{"formula": "wurtzite carborundum", "case": "(10-10) in-plane biaxial strain of -0.5%", "xc": "GFN1-xTB (tight binding)", "energy relative to the unstrained cell [meV/atom]": 0.828, "mean in-plane stress, positive in tension [GPa]": -2.349}